Relaxed structures from a DFT study of interstitial Mn in InAl7N8 (Cm)

They can include metastable forms and reference structures, such as a clean host or a free molecule. Learned potentials proposed many of the starting structures, and made any amorphous part.

A periodic cell (Al28In4MnN32, charge +1, net moment 4 μB), relaxed in HSE06:
65
Lattice="-5.0701 6.3149 5.4776 5.0701 6.3149 -5.4776 -5.1002 6.3149 -5.4806" pbc="T T T"
Al -0.122 11.147 -8.106
N -0.711 9.472 -7.418
Al -2.612 9.472 -7.278
Al -2.527 12.654 -7.286
Al -2.592 15.787 -7.323
N -0.609 12.695 -7.245
In -5.061 6.309 -5.467
N -2.964 6.334 -5.462
In 0.035 9.472 -5.468
In -5.061 12.635 -5.467
N -2.964 12.611 -5.461
N -3.126 15.789 -5.519
Al 0.012 6.305 -5.416
N 1.952 6.308 -5.431
Al -5.07 9.472 -5.402
N -3.134 9.473 -5.427
N 2.136 9.472 -5.412
Al -2.459 14.144 -4.553
N -0.641 7.778 -4.479
Al -2.518 7.898 -4.515
Al 2.568 7.884 -4.499
N -5.724 7.994 -4.458
N -5.724 10.951 -4.458
Al -2.519 11.047 -4.515
N -0.641 11.167 -4.479
N -5.728 14.327 -4.448
N -5.729 17.248 -4.449
Mn -3.98 15.787 -3.63
Al 0.02 4.759 -2.695
N 1.936 4.757 -2.691
Al -5.081 7.925 -2.718
N -3.172 7.905 -2.711
Al 0.005 7.865 -2.744
N 1.911 7.877 -2.711
Al -5.081 11.019 -2.718
N -3.172 11.039 -2.711
Al 0.005 11.08 -2.744
N -3.143 4.756 -2.647
Al -5.192 14.111 -2.626
N -3.145 14.187 -2.644
N -5.771 9.472 -1.95
N -0.68 6.324 -1.939
Al -2.523 9.472 -1.857
N -0.611 9.472 -1.903
N -0.68 12.621 -1.939
N -0.511 3.157 -1.778
Al -2.566 6.34 -1.799
Al -7.597 12.606 -1.808
N -5.68 12.563 -1.767
Al -2.566 12.604 -1.799
Al -2.384 3.157 -1.695
Al -0.192 9.473 -0.114
N -3.119 6.322 0.046
In -5.036 9.472 -0.008
N -2.912 9.472 0.004
Al -5.059 6.325 0.061
Al -7.528 11.118 0.923
Al -2.502 4.746 0.979
N -5.678 7.794 1.032
Al -2.522 7.893 0.974
Al -2.523 11.052 0.975
N -5.676 11.15 1.032
N -3.159 4.753 2.766
Al -5.05 7.87 2.782
N -3.133 7.872 2.786

A periodic cell (Al28In4MnN32, charge -1, net moment 4 μB), relaxed in HSE06:
65
Lattice="-5.0701 6.3149 5.4776 5.0701 6.3149 -5.4776 -5.1002 6.3149 -5.4806" pbc="T T T"
Al -0.012 11.067 -8.308
N -0.556 9.444 -7.582
Al -2.392 9.444 -7.509
Al 2.459 9.444 -7.381
Al -2.515 12.587 -7.287
N -0.602 12.569 -7.27
Al -2.649 15.759 -7.252
In -5.035 6.592 -5.534
N -2.618 9.444 -5.513
In -0.125 9.444 -5.542
In -5.036 12.297 -5.535
Al -5.117 15.759 -5.457
N 2.115 9.444 -5.428
N -2.904 12.612 -5.45
Al -0.081 12.633 -5.446
N -3.168 15.759 -5.422
N -5.684 14.188 -4.587
N -5.684 17.329 -4.587
Al -2.466 7.849 -4.537
Al -2.466 11.039 -4.537
Al -2.545 14.184 -4.525
N -0.542 7.741 -4.434
Al 2.22 7.713 -4.408
N -0.542 11.146 -4.434
N -6.125 7.813 -4.201
N -6.123 11.073 -4.203
N 1.975 4.743 -2.805
N -3.234 7.89 -2.761
N -3.234 10.997 -2.761
Al -5.082 14.136 -2.831
N -3.207 4.719 -2.738
Al -0.022 4.765 -2.71
Al -5.159 7.866 -2.655
Al -5.159 11.021 -2.656
N -3.207 14.169 -2.738
N 1.788 7.838 -2.578
Al -0.083 7.853 -2.638
Al -0.082 11.035 -2.638
N -0.749 3.129 -1.989
N -0.797 6.303 -1.961
N -0.797 12.585 -1.961
N -5.813 9.444 -1.881
Al -2.55 9.444 -1.858
Al -2.65 6.295 -1.846
N -0.651 9.444 -1.811
Al -7.585 12.616 -1.809
N -5.673 12.634 -1.793
Al -2.65 12.592 -1.846
Mn 0.732 3.128 -0.803
N -3.236 6.338 -0.022
N -2.933 9.444 -0.019
N -3.237 12.549 -0.022
N -7.973 12.59 0.027
Al -5.152 12.57 0.031
In -5.034 9.444 0.061
Al -1.073 3.128 0.476
Al -2.46 7.839 0.869
Al -2.46 11.049 0.868
N -5.738 7.764 1.02
Al -7.615 11.019 0.952
N -5.738 11.124 1.021
Al -2.848 4.86 1.069
N -3.095 7.831 2.673
Al -5.092 7.808 2.767
N -3.282 4.735 2.899

A periodic cell (Al28In4MnN32, charge -1, net moment 2 μB), relaxed in HSE06 with forces of up to 0.18 eV/Å left:
65
Lattice="-5.0701 6.3149 5.4776 5.0701 6.3149 -5.4776 -5.1002 6.3149 -5.4806" pbc="T T T"
Al -0.002 11.072 -8.309
N -0.526 9.444 -7.587
Al -2.349 9.444 -7.524
Al 2.471 9.444 -7.397
Al -2.519 12.59 -7.284
N -0.605 12.564 -7.267
Al -2.651 15.759 -7.25
N -2.924 6.289 -5.453
In -5.054 6.621 -5.522
N -2.607 9.444 -5.537
In -0.107 9.444 -5.541
In -5.054 12.266 -5.522
N -2.924 12.599 -5.453
N 2.147 9.444 -5.446
Al -0.079 12.615 -5.449
N -3.179 15.759 -5.421
N -5.697 14.183 -4.579
N -5.697 17.334 -4.578
Al -2.471 7.86 -4.538
Al -2.471 11.028 -4.538
Al -2.56 14.175 -4.537
N -0.546 7.748 -4.426
Al 2.241 7.735 -4.403
N -0.547 11.14 -4.426
N -6.123 7.83 -4.174
N -6.123 11.057 -4.174
N 1.949 4.736 -2.779
N -3.232 7.894 -2.752
N -3.232 10.994 -2.752
Al -5.072 14.13 -2.831
N -3.199 4.726 -2.742
Al -0.052 4.776 -2.743
N -3.199 14.162 -2.742
N 1.784 7.84 -2.575
Al -5.158 7.87 -2.641
Al -0.084 7.855 -2.63
Al -5.158 11.017 -2.64
Al -0.085 11.032 -2.63
N -0.737 3.129 -2.052
N -0.795 6.302 -1.954
N -0.795 12.586 -1.954
N -5.814 9.444 -1.862
Al -2.649 6.298 -1.838
Al -2.551 9.444 -1.843
N -0.656 9.444 -1.802
Al -7.589 12.612 -1.807
N -5.675 12.639 -1.79
Al -2.649 12.59 -1.838
Mn 0.786 3.129 -0.884
N -3.234 6.327 -0.009
N -2.942 9.444 0
Al -0.029 9.444 0.032
Al -5.149 12.587 0.029
N -3.234 12.56 -0.009
In -5.042 9.444 0.072
Al -0.99 3.129 0.426
Al -2.473 7.834 0.886
Al -7.63 11.028 0.941
Al -2.473 11.054 0.886
N -5.753 7.749 0.995
N -5.753 11.139 0.995
Al -2.829 4.839 1.075
Al -5.122 7.797 2.734
N -3.121 7.837 2.699
N -3.286 4.733 2.903

A periodic cell (Al28In4MnN32, charge +4, net moment 3 μB), relaxed in DD-RSH-CAM with forces of up to 0.12 eV/Å left:
65
Lattice="-5.0701 6.3149 5.4776 5.0701 6.3149 -5.4776 -5.1002 6.3149 -5.4806" pbc="T T T"
In -0.024 12.597 -10.925
Al -0.034 11.019 -8.188
N -0.732 9.471 -7.392
Al -2.622 9.446 -7.288
N -0.559 12.618 -7.262
Al -2.571 15.756 -7.274
Al -2.472 12.587 -7.243
N -2.996 6.302 -5.466
N -3.29 9.326 -5.501
In -0.032 9.463 -5.454
N -3.201 15.852 -5.464
Al -0.084 6.305 -5.351
N 2.123 9.476 -5.421
Al -5.151 15.825 -5.418
N 1.857 6.303 -5.313
N -2.958 12.552 -5.302
Al -3.482 10.854 -4.577
Al -2.563 7.868 -4.507
N -5.5 10.908 -4.471
Al -2.727 14.378 -4.54
N -0.685 7.804 -4.428
N -5.808 7.937 -4.446
Al 2.502 7.878 -4.427
N -0.359 11.252 -4.393
N -5.705 14.351 -4.419
N -5.784 17.261 -4.445
Mn -1.685 12.37 -3.745
N -3.195 4.706 -2.701
Al -0.007 4.729 -2.702
Al -5.089 7.891 -2.72
N -3.182 7.923 -2.707
Al 0.004 7.865 -2.702
N -3.115 11.101 -2.736
Al -5.114 14.231 -2.671
N -3.172 14.18 -2.694
N 1.899 4.733 -2.636
N 1.915 7.846 -2.614
Al -5.177 11.043 -2.606
Al 0.18 10.97 -2.615
N -0.694 6.297 -1.983
N -0.783 12.575 -2.017
Al -2.572 6.312 -1.874
N -5.763 9.44 -1.914
N -0.625 3.12 -1.837
Al -2.523 3.169 -1.807
Al -2.464 9.45 -1.811
N -0.554 9.46 -1.785
Al -7.555 12.642 -1.788
N -5.632 12.639 -1.758
Al -2.772 12.667 -1.591
Al -4.878 6.323 -0.067
Al -0.15 2.997 -0.031
N -2.993 6.325 0.022
In -0.11 6.412 -0.047
In -5.072 9.445 0.036
N -2.975 9.465 0.027
Al -2.465 4.722 0.972
Al -2.485 7.921 0.984
Al -2.552 11.029 1.034
Al -7.625 11.069 0.98
N -5.752 11.108 1.044
N -5.834 7.643 1.051
N -3.027 4.737 2.793
Al -5.044 7.896 2.792
N -3.166 7.854 2.761

A periodic cell (Al28In4MnN32, charge +2, net moment 5 μB), relaxed in DD-RSH-CAM with forces of up to 0.14 eV/Å left:
65
Lattice="-5.0701 6.3149 5.4776 5.0701 6.3149 -5.4776 -5.1002 6.3149 -5.4806" pbc="T T T"
Al -0.123 11.126 -8.108
N -0.679 9.46 -7.441
Al -2.583 9.46 -7.279
Al -2.504 12.664 -7.285
N -0.588 12.674 -7.258
N 1.964 6.344 -5.474
In 0.046 9.46 -5.47
N 2.147 9.46 -5.475
N -2.936 12.629 -5.47
In -5.043 12.658 -5.479
Al 0.047 6.334 -5.435
Al -5.082 9.46 -5.434
N -3.13 9.46 -5.446
N -2.676 15.775 -5.425
Al -2.509 7.875 -4.556
Al -2.509 11.045 -4.557
Al -2.293 14.099 -4.553
N -0.635 7.774 -4.483
Al 2.586 7.903 -4.522
N -5.713 7.967 -4.492
N -5.713 10.953 -4.492
N -0.635 11.146 -4.483
N -5.795 14.321 -4.438
N -5.795 17.229 -4.438
Mn -4.144 15.775 -4.08
N -3.183 4.682 -2.772
Al -5.073 7.894 -2.761
N -3.179 7.855 -2.764
Al -5.073 11.026 -2.761
N -3.18 11.065 -2.764
N -3.183 14.238 -2.772
Al 0.053 4.752 -2.67
N 1.954 4.758 -2.662
Al 0 7.867 -2.738
N 1.924 7.888 -2.71
Al 0 11.053 -2.738
Al -5.194 14.109 -2.63
N -5.691 9.46 -2.006
Al -2.612 9.46 -2.006
N -0.685 6.31 -1.949
N -0.687 9.46 -1.909
N -0.685 12.609 -1.949
Al -2.433 3.145 -1.793
N -0.534 3.145 -1.814
Al -2.568 6.298 -1.845
Al -7.594 9.46 -1.828
Al -7.574 12.57 -1.808
N -5.658 12.561 -1.781
Al -2.568 12.622 -1.845
Al -0.974 9.46 -0.106
Al -5.023 6.271 0.042
N -3.107 6.261 0.003
In -5.08 9.46 -0.03
N -2.858 9.46 -0.026
In -10.113 12.576 -0.002
N -8.006 12.605 0.007
Al -7.363 11.135 0.925
Al -2.483 4.702 0.956
N -5.526 7.74 1.038
Al -2.618 7.788 1.009
Al -2.618 11.132 1.009
N -5.526 11.18 1.038
N -3.146 4.717 2.768
N -3.116 7.847 2.816
Al -5.017 7.853 2.807

A periodic cell (Al28In4MnN32, net moment 3 μB), relaxed in DD-RSH-CAM:
65
Lattice="-5.0701 6.3149 5.4776 5.0701 6.3149 -5.4776 -5.1002 6.3149 -5.4806" pbc="T T T"
Al -0.002 11.058 -8.274
Al -2.348 9.444 -7.502
N -0.527 9.444 -7.544
Al 2.46 9.444 -7.386
Al -2.527 12.58 -7.283
N -0.613 12.572 -7.273
Al -2.65 15.759 -7.265
N -2.974 6.306 -5.454
In -5.09 6.444 -5.49
N -2.605 9.444 -5.501
In -0.112 9.444 -5.5
In -5.091 12.443 -5.489
N -2.974 12.582 -5.454
Al -0.064 12.624 -5.455
N 2.145 9.444 -5.425
N -3.183 15.759 -5.431
Al -2.46 7.853 -4.522
Al -2.46 11.035 -4.522
N -5.729 14.238 -4.531
Al -2.563 14.172 -4.539
N -5.729 17.279 -4.531
N -0.556 7.724 -4.429
Al 2.277 7.715 -4.416
N -0.556 11.164 -4.428
N -6.056 7.819 -4.263
N -6.057 11.069 -4.262
N 1.938 4.722 -2.768
Al -0.054 4.764 -2.759
Al -5.072 14.145 -2.797
N -3.197 4.726 -2.741
Al -5.152 7.867 -2.672
N -3.221 7.886 -2.749
Al -5.152 11.021 -2.672
N -3.221 11.002 -2.749
N -3.197 14.162 -2.741
Al -0.065 7.849 -2.649
N 1.81 7.833 -2.6
Al -0.065 11.039 -2.649
N -0.741 3.129 -1.986
N -0.764 6.287 -1.944
N -5.821 9.444 -1.92
N -0.764 12.601 -1.943
Al -2.636 6.297 -1.841
Al -2.547 9.444 -1.847
N -0.641 9.444 -1.808
Al -7.597 12.622 -1.806
N -5.684 12.63 -1.795
Al -2.635 12.59 -1.841
Mn 0.789 3.129 -0.855
N -3.22 6.339 -0.011
In -5.07 9.444 0.027
N -2.966 9.444 -0.014
Al -0.032 9.444 0.033
N -3.22 12.549 -0.011
Al -5.133 12.578 0.022
Al -1.033 3.129 0.416
Al -2.504 7.862 0.897
Al -7.633 11.031 0.938
Al -2.504 11.025 0.897
N -5.763 7.752 0.987
N -5.762 11.136 0.987
Al -2.794 4.858 1.062
Al -5.124 7.808 2.718
N -3.132 7.851 2.71
N -3.261 4.74 2.878

A periodic cell (Al28In4MnN32, net moment 1 μB), relaxed in DD-RSH-CAM:
65
Lattice="-5.0701 6.3149 5.4776 5.0701 6.3149 -5.4776 -5.1002 6.3149 -5.4806" pbc="T T T"
Al -0.109 11.145 -8.082
N -0.73 9.47 -7.399
Al -2.605 15.789 -7.367
Al -2.613 9.473 -7.258
Al -2.526 12.675 -7.272
N -0.623 12.706 -7.241
N -3.235 15.802 -5.642
In -5.044 6.292 -5.455
In 0.059 9.472 -5.469
N 2.159 9.473 -5.465
In -5.045 12.651 -5.457
N -2.946 6.297 -5.438
Al 0.011 6.302 -5.416
N 1.965 6.287 -5.424
Al -5.088 9.473 -5.415
N -3.145 9.473 -5.414
N -2.948 12.654 -5.437
N -0.637 7.778 -4.484
Al -2.515 7.882 -4.511
Al 2.579 7.885 -4.536
N -5.716 7.991 -4.461
N -5.717 10.953 -4.46
Al -2.517 11.066 -4.511
N -0.639 11.166 -4.484
Al -2.459 14.248 -4.499
N -5.689 14.35 -4.431
N -5.687 17.221 -4.431
Mn -4.008 15.787 -3.661
Al 0.001 7.864 -2.751
N 1.91 7.875 -2.75
Al 0 11.081 -2.752
Al 0.026 4.756 -2.694
N 1.946 4.762 -2.677
Al -5.083 7.924 -2.718
N -3.175 7.912 -2.707
Al -5.083 11.019 -2.718
N -3.176 11.033 -2.706
N -3.234 4.802 -2.599
Al -5.184 14.109 -2.603
N -3.239 14.142 -2.592
N -5.774 9.472 -1.952
N -0.681 6.323 -1.937
N -0.625 9.472 -1.913
N -0.68 12.621 -1.936
Al -2.424 3.158 -1.832
N -0.514 3.158 -1.784
Al -2.578 6.341 -1.797
Al -2.519 9.473 -1.847
Al -7.597 12.586 -1.795
N -5.694 12.551 -1.762
Al -2.577 12.603 -1.795
Al -0.102 9.474 -0.138
In -5.043 9.471 0.006
N -2.914 9.473 0.015
Al -5.061 6.327 0.061
N -3.106 6.343 0.052
Al -2.492 4.745 0.941
N -5.664 7.779 1.036
Al -2.496 7.906 0.987
Al -7.523 11.016 0.969
Al -2.494 11.039 0.988
N -5.661 11.164 1.035
N -3.161 4.758 2.725
Al -5.044 7.875 2.783
N -3.124 7.868 2.8

A periodic cell (Al28In4MnN32, net moment 3 μB), relaxed in DD-RSH-CAM with forces of up to 0.14 eV/Å left:
65
Lattice="-5.0701 6.3149 5.4776 5.0701 6.3149 -5.4776 -5.1002 6.3149 -5.4806" pbc="T T T"
Al -0.115 11.146 -8.104
N -0.713 9.47 -7.417
Al -2.618 15.79 -7.363
Al -2.605 9.473 -7.267
Al -2.529 12.672 -7.272
N -0.627 12.7 -7.25
N -3.259 15.804 -5.639
In -5.043 6.291 -5.458
In 0.065 9.472 -5.482
N 2.168 9.474 -5.454
In -5.044 12.655 -5.458
N -2.945 6.301 -5.439
Al 0.013 6.312 -5.423
N 1.958 6.294 -5.421
Al -5.068 9.473 -5.399
N -3.128 9.474 -5.418
N -2.945 12.65 -5.438
N -0.637 7.784 -4.487
Al -2.515 7.885 -4.513
Al 2.578 7.887 -4.527
N -5.715 7.989 -4.46
N -5.714 10.956 -4.46
Al -2.515 11.064 -4.512
N -0.638 11.161 -4.488
Al -2.441 14.23 -4.502
N -5.729 14.335 -4.446
N -5.732 17.241 -4.448
Mn -3.914 15.779 -3.639
Al -0.001 7.867 -2.752
Al -0.002 11.079 -2.753
Al 0.028 4.76 -2.695
N 1.942 4.761 -2.676
Al -5.087 7.925 -2.717
N -3.177 7.913 -2.706
N 1.906 7.872 -2.746
Al -5.087 11.017 -2.716
N -3.177 11.031 -2.705
N -3.232 4.816 -2.589
Al -5.193 14.106 -2.619
N -3.24 14.127 -2.572
N -5.786 9.471 -1.951
N -0.681 6.325 -1.938
N -0.635 9.472 -1.913
N -0.682 12.62 -1.938
Al -2.372 3.156 -1.788
N -0.486 3.157 -1.767
Al -2.576 6.349 -1.791
Al -2.53 9.472 -1.848
Al -7.602 12.588 -1.795
N -5.701 12.552 -1.769
Al -2.577 12.594 -1.786
Al -0.143 9.477 -0.129
In -5.051 9.471 0.003
N -2.927 9.472 0.012
Al -5.059 6.318 0.053
N -3.112 6.335 0.051
Al -2.491 4.745 0.949
N -5.65 7.772 1.031
Al -2.513 7.898 0.982
Al -7.507 11.035 0.967
Al -2.514 11.047 0.984
N -5.648 11.171 1.031
N -3.164 4.76 2.728
Al -5.042 7.87 2.782
N -3.128 7.869 2.8

A periodic cell (Al28In4MnN32, charge -3, net moment 2 μB), relaxed in DD-RSH-CAM with forces of up to 0.11 eV/Å left:
65
Lattice="-5.0701 6.3149 5.4776 5.0701 6.3149 -5.4776 -5.1002 6.3149 -5.4806" pbc="T T T"
N -1.504 11.967 -9.128
Al -0.016 11.25 -8.12
N -0.927 9.585 -7.657
Al -2.377 12.518 -7.497
Al -2.52 15.72 -7.414
Al -2.767 9.486 -7.34
Al 2.495 9.414 -7.239
N -0.385 12.793 -7.075
Al -4.822 15.741 -5.724
In 0.075 9.391 -5.616
In -4.991 12.626 -5.56
N -2.951 15.662 -5.566
N -3.175 9.456 -5.47
N -2.891 12.566 -5.545
N 2.245 9.396 -5.362
Al -2.489 11.004 -4.573
Al -2.465 14.114 -4.571
Al 2.698 7.716 -4.505
N -0.732 7.776 -4.513
N -5.59 7.94 -4.538
Al -2.602 7.871 -4.548
N -5.685 10.964 -4.512
N -0.608 11.079 -4.491
N -5.725 14.308 -4.532
Mn -6.224 16.283 -4.186
Al 0.005 7.805 -2.829
Al -5.031 7.901 -2.762
Al -5.061 11.049 -2.776
N -3.174 14.192 -2.794
Al -0.26 4.712 -2.696
N 1.926 7.829 -2.748
N -3.139 7.934 -2.702
N -3.151 11.012 -2.747
Al -0.006 11.03 -2.734
Al -5.089 14.293 -2.734
N -3.113 4.735 -2.646
N 1.541 4.698 -2.583
N -0.766 6.34 -1.957
N -0.527 9.371 -1.968
N -5.722 9.485 -2.027
N -0.745 12.596 -1.971
N -5.723 12.626 -1.91
Al -2.619 12.612 -1.86
N -0.676 3.09 -1.802
Al -2.621 6.345 -1.781
Al -2.435 9.476 -1.804
Al -7.635 12.604 -1.825
Al -5.243 12.667 -0.06
N -3.34 12.677 -0.091
Al -0.031 3.121 0.017
In -5.107 9.431 -0.033
N -2.957 9.488 0.047
N -8.067 12.605 -0.007
Al -5.015 6.294 0.147
N -3.085 6.278 0.095
In -0.107 12.188 0.085
Al -7.712 11.012 0.938
Al -2.463 4.687 0.966
Al -2.529 7.855 0.971
N -5.782 11.144 0.962
N -5.679 7.768 1.06
Al -2.972 11.256 1.075
N -3.147 4.71 2.759
Al -5.125 7.841 2.812
N -3.216 7.834 2.77

A periodic cell (Al28In4MnN32, charge -3, net moment 2 μB), relaxed in DD-RSH-CAM with forces of up to 0.17 eV/Å left:
65
Lattice="-5.0701 6.3149 5.4776 5.0701 6.3149 -5.4776 -5.1002 6.3149 -5.4806" pbc="T T T"
N -1.594 11.996 -9.189
Al -0.01 11.248 -8.139
N -0.915 9.572 -7.668
Al -2.389 12.52 -7.496
Al -2.754 9.476 -7.332
Al 2.491 9.402 -7.221
N -0.415 12.776 -7.105
Al -4.763 15.773 -5.757
In 0.095 9.417 -5.614
In -4.983 12.622 -5.559
N -2.914 15.67 -5.561
N -3.165 9.458 -5.463
N -2.885 12.572 -5.537
In -5.162 18.529 -5.384
N 2.272 9.364 -5.338
Al -2.488 11.008 -4.569
Al -2.456 14.112 -4.564
Al 2.716 7.668 -4.486
N -0.717 7.808 -4.513
N -5.563 7.931 -4.534
Al -2.582 7.885 -4.545
N -5.68 10.955 -4.519
N -0.613 11.087 -4.481
N -5.754 14.268 -4.524
Al 0.008 7.816 -2.828
Al -5.02 7.903 -2.765
Al -5.055 11.049 -2.785
N -3.184 14.191 -2.798
Al -0.277 4.704 -2.664
N 1.921 7.833 -2.729
N -3.134 7.933 -2.692
N -3.15 11.008 -2.744
Al -0.006 11.041 -2.723
Al -5.097 14.274 -2.747
N -3.084 4.722 -2.643
N 1.526 4.692 -2.529
N -0.767 6.349 -1.957
N -0.532 9.379 -1.965
N -5.715 9.484 -2.034
N -0.758 12.599 -1.956
Al -7.578 9.408 -1.947
N -5.716 12.627 -1.924
Al -2.633 12.612 -1.85
N -0.679 3.075 -1.798
Al -2.612 6.34 -1.785
Al -2.441 9.478 -1.799
Al -7.621 12.606 -1.835
Al -5.281 12.684 -0.066
N -3.383 12.69 -0.104
Al -0.023 3.114 0.017
In -5.122 9.424 -0.038
N -7.978 12.627 -0.017
Al -5.03 6.281 0.129
N -3.101 6.264 0.08
N -2.974 9.499 0.059
Al -7.693 11.034 0.945
Al -2.458 4.671 0.963
Al -2.551 7.82 0.978
N -5.735 11.146 0.979
N -5.668 7.76 1.058
Al -3.112 11.29 1.114
Mn -1.176 9.985 1.201
N -3.141 4.714 2.758
Al -5.127 7.833 2.819
N -3.22 7.829 2.77

A periodic cell (Al28In4MnN32, charge +5, net moment 2 μB), relaxed in DD-RSH-CAM with forces of up to 0.11 eV/Å left:
65
Lattice="-5.0701 6.3149 5.4776 5.0701 6.3149 -5.4776 -5.1002 6.3149 -5.4806" pbc="T T T"
In -0.015 12.598 -10.898
Al -0.031 11.017 -8.194
N -0.719 9.47 -7.387
Al -2.616 9.45 -7.279
Al -2.479 12.584 -7.257
N -0.571 12.625 -7.291
Al -2.578 15.752 -7.277
N -2.994 6.307 -5.465
N -3.285 9.336 -5.498
In 0.048 9.412 -5.486
N -3.208 15.859 -5.473
N 2.156 9.465 -5.432
Al -5.158 15.816 -5.403
Al -0.088 6.306 -5.347
N 1.849 6.305 -5.303
N -2.943 12.551 -5.301
Al -3.496 10.86 -4.576
Al -2.73 14.382 -4.56
N -5.804 7.943 -4.452
Al -2.569 7.881 -4.507
N -5.501 10.915 -4.472
N -0.688 7.823 -4.418
Al 2.513 7.869 -4.42
N -0.392 11.265 -4.373
N -5.719 14.344 -4.413
N -5.79 17.257 -4.445
Mn -1.688 12.394 -3.72
N -3.197 4.7 -2.704
Al 0 4.727 -2.698
Al -5.089 7.905 -2.733
N -3.187 7.918 -2.704
Al 0.006 7.858 -2.694
N -3.095 11.102 -2.738
Al -5.109 14.218 -2.679
N -3.15 14.161 -2.708
N 1.902 4.73 -2.633
N 1.912 7.847 -2.613
Al -5.189 11.053 -2.61
Al 0.164 10.94 -2.53
N -0.699 6.293 -1.98
N -0.776 12.568 -2.017
Al -2.577 6.304 -1.88
N -5.768 9.452 -1.921
N -0.614 3.114 -1.848
Al -2.501 3.167 -1.823
Al -2.472 9.435 -1.803
N -0.566 9.436 -1.766
Al -7.561 12.648 -1.785
N -5.634 12.639 -1.753
Al -2.78 12.659 -1.575
Al -4.896 6.381 -0.134
In -0.108 6.419 -0.05
Al -0.149 2.999 -0.039
N -3.028 6.31 0.03
In -5.071 9.479 0.027
N -2.983 9.462 0.029
Al -2.453 4.716 0.963
N -5.822 7.639 1.044
Al -2.5 7.921 0.988
Al -2.556 11.027 1.038
Al -7.629 11.07 0.979
N -5.76 11.117 1.053
N -3.056 4.741 2.773
Al -5.022 7.899 2.795
N -3.155 7.856 2.768

A periodic cell (Al28In4MnN32, charge +7, net moment 2 μB), relaxed in DD-RSH-CAM with forces of up to 0.21 eV/Å left:
65
Lattice="-5.0701 6.3149 5.4776 5.0701 6.3149 -5.4776 -5.1002 6.3149 -5.4806" pbc="T T T"
Al 0.128 11.202 -8.211
N -0.497 9.458 -7.563
Al -2.495 12.613 -7.291
N -0.595 12.614 -7.292
Al -2.611 15.774 -7.314
Al -3.511 9.458 -7.123
N -2.99 6.323 -5.461
Al -0.046 6.346 -5.503
N 1.873 6.418 -5.517
In 0.089 9.457 -5.504
N 2.168 9.459 -5.497
N -2.992 12.595 -5.462
Al -0.044 12.57 -5.505
Al -5.021 15.772 -5.509
N -3.131 15.772 -5.457
Al -5.249 9.46 -5.252
N -3.299 9.458 -5.328
Al -2.524 14.183 -4.566
N -0.713 7.825 -4.46
Al -2.623 7.903 -4.476
Al 2.527 7.892 -4.506
Al -2.627 11.016 -4.476
N -0.716 11.094 -4.456
N -5.776 7.925 -4.398
N -5.778 10.993 -4.399
N -5.836 14.371 -4.397
N -5.835 17.175 -4.398
Mn -6.812 15.773 -3.469
N 1.979 4.651 -2.758
Al -0.074 4.812 -2.776
N -3.094 4.701 -2.743
Al -5.1 7.9 -2.67
Al 0 7.89 -2.699
N 1.912 7.85 -2.711
Al -5.101 11.016 -2.672
Al 0.002 11.026 -2.696
Al -4.942 14.028 -2.733
N -3.094 14.215 -2.743
N -3.174 7.901 -2.649
N -3.176 11.015 -2.648
N -0.684 6.332 -1.952
N -0.684 12.585 -1.95
N -5.776 9.458 -1.925
Al -2.442 3.143 -1.846
N -0.394 3.143 -1.794
Al -2.571 6.298 -1.848
Al -2.484 9.458 -1.803
N -0.556 9.457 -1.79
Al -7.565 12.618 -1.816
N -5.665 12.616 -1.813
Al -2.572 12.617 -1.848
N -3.197 6.182 -0.04
In 0.012 6.277 -0.015
In -5.076 9.457 0.008
N -2.905 9.458 0.158
Al -2.701 7.671 0.824
Al -2.702 11.244 0.824
Al -7.595 11.045 0.912
Al -2.541 4.709 0.975
N -5.704 7.711 0.974
N -5.705 11.203 0.973
Al -5.143 7.789 2.702
N -3.091 7.951 2.72
N -3.161 4.752 2.768
In -5.06 6.322 5.463

A periodic cell (Al28In4MnN32, charge +5, net moment 2 μB), relaxed in DD-RSH-CAM with forces of up to 0.16 eV/Å left:
65
Lattice="-5.0701 6.3149 5.4776 5.0701 6.3149 -5.4776 -5.1002 6.3149 -5.4806" pbc="T T T"
Al 0.146 11.11 -8.178
N -0.468 9.443 -7.564
Al -2.49 12.592 -7.286
N -0.588 12.582 -7.292
Al -2.608 15.758 -7.307
Al -3.477 9.443 -7.115
N -2.997 6.298 -5.458
Al -0.07 6.321 -5.468
N 1.873 6.385 -5.509
In -0.22 9.443 -5.514
N 2.161 9.443 -5.476
In -5.093 12.585 -5.469
N -2.997 12.587 -5.458
Al -0.07 12.565 -5.467
Al -5.039 15.757 -5.516
In -5.093 18.93 -5.469
N -3.148 15.758 -5.449
N -3.258 9.443 -5.309
Al -5.206 9.443 -5.24
Al -2.503 14.172 -4.566
Al -2.577 7.846 -4.458
N -0.672 7.762 -4.459
Al 2.491 7.837 -4.465
Al -2.577 11.04 -4.458
N -0.672 11.123 -4.459
N -5.815 7.926 -4.413
N -5.815 10.959 -4.414
N -5.837 14.358 -4.391
N -5.838 17.157 -4.391
Mn -6.798 15.758 -3.446
N 1.963 4.633 -2.753
Al -0.075 4.798 -2.772
N -3.064 4.7 -2.742
N 1.894 7.822 -2.688
Al -5.109 7.883 -2.671
N -3.186 7.883 -2.659
Al -0.004 7.866 -2.71
Al -5.109 11.002 -2.671
N -3.186 11.002 -2.659
Al -0.004 11.02 -2.709
Al -4.924 14.09 -2.7
N -3.064 14.186 -2.742
Al -2.45 3.128 -1.882
N -0.685 6.312 -1.929
N -5.795 9.443 -1.939
N -0.685 12.573 -1.929
N -0.399 3.128 -1.766
Al -2.564 6.292 -1.846
Al -2.478 9.443 -1.806
N -0.575 9.443 -1.801
Al -7.56 12.608 -1.808
N -5.658 12.618 -1.814
Al -2.565 12.594 -1.846
N -3.197 6.185 -0.032
In -5.076 9.443 -0.01
N -2.913 9.443 0.143
Al -2.7 7.68 0.823
Al -2.7 11.205 0.823
Al -7.573 11.028 0.912
Al -2.58 4.733 1.012
N -5.697 7.737 0.977
N -5.697 11.148 0.977
Al -5.144 7.773 2.706
N -3.107 7.938 2.724
N -3.176 4.749 2.79
